Calculations on the (11-20) facet of Ti6GaC (space group R-3) (7.7 Å film) with DFT (LDA) (remark: doubtful: it includes the strain energy of another functional's geometry) yield a surface energy σ of 2.3 J/m2.

With mBEEF, we obtain for ZrMoSi (space group Pnma) a calculated band gap of 0.0 eV.

With DFT (r2SCAN), we obtain for a fluorine-for-carbon substitution in CV2 (space group P-3m1) (1 in 9) a substitution energy of -0.2 eV.

Calculations on Mg substituting for In (site 5 of 5) in In5SnSb3Te (space group P1) (1 in 15) with vdW-DF-C09 yield a calculated HOMO-LUMO energy gap ΔEHL of 0.000 eV.

Calculations on a strontium-for-barium substitution in BaCd2 (space group Imma) (1 in 8) with hybrid DFT (HSE06) yield an average DOS within approximately ±0.4 eV of the Fermi level of 0.665 states/eV per atom.

With DFT (r2SCAN), we obtain for Se substituting for S (4-fold site) in Ta9Ni2S6 (space group P-62m) (16.7% Se) a lattice constant a of 10.15 Å, a lattice constant c of 3.396 Å, an average distance from the dopant site to its 4 nearest neighbors of 2.582 Å and a change in cell volume per atom of 0.752 %.

With SG4, we obtain for the (110) surface of Ce2Ru2Al (space group Cmce) (10.1 Å film) (remark: doubtful: the cells may differ in a second way, such as a distortion that only some of them made, so their differences needn't come from the stated change) an average DOS within approximately ±0.2 eV of the Fermi level of 1.520 states/eV per atom.

With hybrid DFT (HSE06), we obtain for the (010) facet of CaH2F4 (space group Fddd) (12.6 Å film) a z_max − z_min of the slab's atomic positions of 11.54 Å and a smallest interatomic separation of 1.030 Å.

With HISS, we obtain for the (010) facet of MgCdSSe (space group Cm) (8.3 Å film) a calculated band gap of 3.6 eV.

With DFT (PBEsol), we obtain for YGa4 (space group Imma) a formation enthalpy of -0.5 eV atom⁻¹.

Calculations on the (100) facet of Zr2RuGe2 (space group P4/mbm) (16.1 Å film) with hybrid DFT (HSE06) yield an average DOS within approximately ±0.2 eV of the Fermi level of 0.418 states/eV per atom.

Calculations on a slab model of the (101) surface of Ag2Cu3 (about 8 Å thick, with Ir for the outermost Ag) with SG4 yield a WF of 4.8 eV.

With vdW-DF2, we obtain for a neutral Pt vacancy in Sn3PtS4Se4 (space group P3m1) (48-atom cell) (remark: doubtful: the moment doesn't fit the electron count, so bands are partly filled on this k-mesh) a calculated HOMO-LUMO energy gap ΔEHL of 0.000 eV.

Calculations on PdNi7 (space group R-3m) with DFT (PBEsol) yield a net spin moment of 0.6 μB per atom.

With DFT (PBEsol), we obtain for the (010) facet of Au2Cu (space group Pnma) (8.0 Å film) (remark: doubtful) an average DOS within approximately ±0.2 eV of the Fermi level of 0.357 states/eV per atom.

With hybrid DFT (HSE06), we obtain for a neutral Hf vacancy (site 2 of 3) in a sheet of Hf3TiS5Se3 (36-atom cell) a calculated largest spacing between adjacent energy levels near the Fermi level of 1.383 eV and a calculated HOMO-LUMO energy gap ΔEHL of 1.383 eV.

With hybrid DFT (HSE06), we obtain for the neutral palladium vacancy (site 2 of 5) in ZrTiPd14 (space group P4/mmm) (32-atom cell) an average DOS within approximately ±0.4 eV of the Fermi level of 0.629 states/eV per atom.

Calculations on the (110) surface of Mg3Zn2Sn (space group P4/mmm) (7.0 Å film) with r2SCAN+SOC yield a WF of 4.0 eV.

With DFT (r2SCAN), we obtain for the (110) facet of CaLa4Y (space group P4/mmm) (10.4 Å film) an average DOS within approximately ±0.2 eV of the Fermi level of 1.575 states/eV per atom.

With LAK, we obtain for the (001) facet of trirutile MgBi2O6 (9.8 Å film) an electron affinity χ of 6.2 eV.

Calculations on the (001) facet of BiTeS (space group C2/m) (5.6 Å film) with DFT (PBEsol) yield a ⟨dNN⟩ of 2.560 Å, a z_max − z_min of the slab's atomic positions of 2.596 Å and a smallest interatomic separation of 2.490 Å.

Calculations on CdBeHg2Te4 (space group I-42m) with DFT (r2SCAN) yield an elastic Debye temperature θD of 173.0 K.

With DFT (PBEsol), we obtain for the (001) surface of Ta2TiO6 (space group P42/mnm) (17.8 Å film) a net spin moment of 0.1 μB per atom.

Calculations on the (100) facet of wurtzite-derived Mg2SbN3 (10.3 Å film) with HSE12 yield an electron affinity χ of 2.7 eV.